First-principles data

formula & case & functional & remark & result \\
\hline
GaN & Ca$_\text{Ga}$–Sc$_\text{Ga}$ pair, charge +1, spin 1, about Cs symmetry, nucleus: Ga with 4 N at 1.93 to 1.95 Å, 4.66 Å from the atom with the most spin, mean of 2 alike & PBEsol on HSE06 geometries & the sign means little, as η is near 1 & ⁶⁹Ga quadrupole coupling constant 2.62 MHz \\
monoclinic Ga$_2$O$_3$ & Be$_\text{Ga}$–Vac$_\text{O}$ pair, charge 0, spin 1/2, on the Ga site with 4 O at a mean 1.84 Å and the O site with 3 Ga at a mean 1.91 Å, about Cs symmetry, nucleus: Ga with 5 O at 1.93 to 2.07 Å, with the most spin, mean of 2 alike & PBEsol on HSE06 geometries & this charge is never the stable one & ⁶⁹Ga quadrupole coupling constant 27.1 MHz; atomic spin population (Voronoi partitioning) 0.185 electrons \\